Simulation summary

| compound | case | method | remark | result |
|---|---|---|---|---|
| subsurface interstitial F in stepped Mo(321) | fluorine overlayer of 5.4 atoms/nm² (3 per cell), most loosely bound atom at its most stable interstitial site within a depth of 2.15 Å, others left adsorbed | rev-vdW-DF2 | - | height of F above the clean surface's top atoms -2.20 Å; distance from F to the nearest Mo 2.05 Å; distance from F to the nearest other F of the layer 4.73 Å; Bader charge of F -0.82 e |
| single F-for-Rh substitution 2.3 Å under the mixed Al–Rh termination of RhAl(110) | F does not stay on-site when relaxed | rev-vdW-DF2 | metastable, as the impurity lies over 1 eV lower away from the site | height of F above the clean surface's top atoms -1.86 Å; displacement of F from the lattice site 0.82 Å; distance from F to the nearest Al 1.99 Å; Bader charge of F -0.97 e; largest displacement of a host atom 0.19 Å |